Simulation summary

We ran PET-MAD-S 1.6 (machine-learned potential) on AlInB4N6 (Cm) (remark: doubtful: the cell and its end members may not have kept one structure) and found that its excess enthalpy over a mechanical mixture of Cm AlB2N3 and Cm InB2N3 is 29.81 meV per atom.